Formula	Space group	System	Theory	Remark	Result
Li2HgSnSSe3	#8	-	LMBJ	-	electron effective mass m* 0.24 m0
Hf4V2Ge5	Ibam	-	DFT-r2SCAN	-	ρ_calc 10.61 g/cm3; mean distance to the closest neighbouring atom 2.606 angstrom; lattice constant a 8.175 angstrom; b lattice parameter 17.20 angstrom; c-axis length 5.250 angstrom; mean first-shell distance ⟨R⟩ for the Hf site 2.958 angstrom
K3NbO4	I-42m	-	DFT-r2SCAN	-	volume 21.7 Å³/atom
PbMgZn2Te4	#156	-	DFT (LDA)	-	volume 31.6 Å³/atom
Sr2Pt6Si	C2/m	-	MACE-MPA-0 (machine-learned potential)	-	volume 19.0 Å³/atom
BaTa7O9	#123	-	PET-OMAD-S (machine-learned potential)	-	VRH shear modulus G 126.0 GPa; Young's modulus E in the Hill approximation 318.2 GPa; single-crystal elastic constant C11 472.2 GPa; single-crystal elastic constant C12 117.1 GPa; single-crystal elastic constant C13 122.8 GPa; single-crystal elastic constant C33 358.8 GPa
FeCoNi2	#47	-	SevenNet-l3i5 (machine-learned potential)	-	volume 11.0 Å³/atom
Co3V4O6F6	#5	-	PBE+U	-	volume 13.8 Å³/atom
ordered Ti0.5Zr0.5O2	#12	+1.5% axial strain in the [001] direction	rigid-ion Morse (force field)	-	volume 13.6 Å³/atom
LaPtSbO6	#149	-	LC-ωPBE	-	theoretical electronic band gap 9.98 eV
NpNi2Ge2	#123	+1% axial strain in the [001] direction	DFT-PBEsol	doubtful	uniaxial stress (+ tensile, − compressive) 1.030 GPa
NbNi2	P63/mmc	-	SCAN+rVV10	-	density of states within about 0.4 eV of the Fermi energy 1.285 states/eV per atom
SrPd2Pb2	#129	-	DFT-r2SCAN	-	ρ_calc 9.458 g/cm3; mean distance to the closest neighbouring atom 2.903 angstrom; lattice constant a 4.780 angstrom; c-axis length 10.99 angstrom; mean first-shell distance ⟨R⟩ for the Pb site 2.760 angstrom
PbCdSeTe	P2/m	-	DFT-r2SCAN	-	lattice constant a 7.494 angstrom; b lattice parameter 4.348 angstrom; c-axis length 7.505 angstrom; ρ_calc 7.568 g/cm3; mean distance to the closest neighbouring atom 2.998 angstrom; interaxial angle β in the conventional cell 109.2 °
Sr2Cu2MgO2Se2	#139	under 8 GPa	DFT-r2SCAN	-	volume 15.4 Å³/atom
LaMn2SiGeC	P4mm	-	HISS	-	magnetic moment 1.13 μ_B/atom